DFT results

At the r2SCAN level, a Zn atom (bonded to 3 O; 2.52 Å from the defect) at interstitial H (charge -1; as a hydroxyl; nearest metals Zn at 2.5 Å, Zn at 2.5 Å, Zn at 3.2 Å, Ga at 3.6 Å and In at 3.6 Å) in low-density a-InGaZnO4 (ρ = 4.75 g/cm³) (remark: such values missed their lab check; a learned potential made the glass; metals trap two of the electrons, and in HSE06 such forms are almost never as stable as charge +1) shows a quadrupole coupling C_Q of ⁶⁷Zn of 25.4 MHz and a field-gradient asymmetry η of 0.34.